DFT results

[r2SCAN+U] Co2AuO4H [R-3m]: formation energy from the elements = -1.03 eV per atom
[r2SCAN, from the Fermi surface] Sc₃HfN₄ [P6₃/mmc]: average plasma frequency = 2.67 eV
[DFT (r2SCAN)] Cu2MgS3 [Cc]: D_calc = 3.60 g/cm³, signed distance to the hull of all other phases (positive above) = 102 meV atom⁻¹, cohesive energy of the solid = 3.71 eV per atom, electronic density of states at the Fermi level N(EF) = 0.68 per eV per atom
[PET-MAD, in a cluster expansion on structures that the potential relaxed and DFT didn't] ZnBeSe2 [R3m], pair: Be Zn (remark: not scaled to DFT): degree of antisite disorder at T = 1000 K from an ML-potential cluster expansion rescaled to DFT = 50 %, E_ord (MLIP-CE, scaled to DFT) = -16 meV atom⁻¹
[DFT (r2SCAN)] Mg₂HfZr₃N₆ [C2/m]: reflectance difference between polarizations at 555 nm = 6 points
[Boltzmann equation in r2SCAN+U, with Ta's mass set to 58.7] Li₆Mg₇Ni₁₂Ta₂O₂₇ [P3̄m1], temperature: 300, mass of: Ta, mass: 58.7 (remark: without scattering by spins): orientation-averaged phonon thermal conductivity at 300 K from the Boltzmann transport equation using r²SCAN+U and a modified mass for one element = 8.56 W m⁻¹ K⁻¹, largest eigenvalue of the κl tensor at 300 K (Peierls–Boltzmann equation, r2SCAN+U, mass of one species rescaled) = 9.26 W m⁻¹ K⁻¹, κ_lat along the lowest-conductivity axis (T = 300 K, BTE, r²SCAN+U, mass of one atomic species changed) = 8.21 W m⁻¹ K⁻¹, ratio of highest to lowest directional lattice thermal conductivity at 300 K from the Boltzmann transport equation with r2SCAN+U and a modified atomic mass for one element = 1.13, r2SCAN+U BTE mean phonon thermal conductivity κph at 300 K with no isotope disorder and the mass of one element substituted = 8.82 W m⁻¹ K⁻¹, lattice thermal conductivity along the a axis at 300 K from the Boltzmann transport equation using r²SCAN+U, with the mass of one element altered = 8.21 W m⁻¹ K⁻¹
[hybrid DFT (HSE06)] HgBe₄TeSe₃ [R3m]: theoretical band gap Eg = 0.57 eV
[DFT (r2SCAN)] SrZrTeO₆ [P312]: r2SCAN-BTE phonon thermal conductivity at 300 K, maximised over all directions = 6.03 W m⁻¹ K⁻¹
[r2SCAN+rVV10] InTaWAsSe₂ [P3m1]: D_calc = 9.36 g/cm³, cohesive energy of the solid = 5.11 eV per atom, electronic density of states at the Fermi level N(EF) = 0.24 per eV per atom
[DFT (r2SCAN)] Ag₂InAlTe₄ [I4̄], temperature: 300: r2SCAN-BTE phonon thermal conductivity at 300 K, maximised over all directions = 1.60 W m⁻¹ K⁻¹, mean κ_lat at 300 K with no phonon–isotope scattering (r2SCAN phonon BTE) = 1.59 W m⁻¹ K⁻¹, Γ_4ph/Γ_total of heat-carrying phonons at 300 K (r2SCAN, BTE) = 26.1 %, Λ at κ_cum/κL = 0.5 (r2SCAN phonon BTE, 300 K) = 100.2 nm, r2SCAN phonon thermal conductivity in the a direction at 300 K from Boltzmann transport theory = 1.60 W m⁻¹ K⁻¹, lattice thermal conductivity along the b axis at 300 K (BTE, r2SCAN) = 1.60 W m⁻¹ K⁻¹
[DFT (r2SCAN)] AlSiAsO₅ [C2/c]: atomic volume = 12.7 Å^3/atom
[DFT (r2SCAN)] CuZnS₂ [R3m], (112̄0) facet: work function Φ = 5.49 eV